Formula & Space group & Case & Theory & Result \\
\hline
caesium lead iodide & Cmcm, No. 63 & - & HSE06 & computed lowest direct bandgap 3.141 eV; optical transition energy (median) 5.477 eV \\
tetragonal perovskite potassium niobium oxide & - & (110) plane strained biaxially by -2% & PBEsol & computed lowest direct bandgap 2.233 eV \\
Pb2MgSTeSe & Cm, No. 8 & - & rVV10 & computed lowest direct bandgap 0.389 eV \\
Hf2ZrTiO8 & Pm, No. 6 & - & WC & computed lowest direct bandgap 3.678 eV \\